MgIn2SiP4 (Pc, no. 7) by r2SCAN meta-GGA → formation enthalpy -0.4 eV per atom
Mn15V2O20 (P-4) by r²SCAN+U → formation enthalpy -2.0 eV per atom